We ran DFT-r2SCAN on CaY₅Ag₆(021) surface (Cmmm, #65) and found that its surface energy is 1.1 J/m2. When the (310) surface of V (Im-3m) is calculated with DFT-r2SCAN, the surface energy is 2.7 J/m2. Experimentally, V (bcc, Im-3m) has a mean surface energy of 2.5 J/m².